Computed values

Compound & Functional & Remark & Upper limit of log10 k∞ (k∞ in s⁻¹) at 200 °C & Upper limit of log10 k∞ (k∞ in s⁻¹) at 300 °C & Upper limit of log10 k∞ (k∞ in s⁻¹) at 400 °C \\
\hline
gas-phase reaction Ir(CO)3(NO) → Ir(CO)2(NO) + CO & a collision-limit estimate on PBE0-D3(BJ) & not checked against measurements & 3.5 & 6.1 & 7.9 \\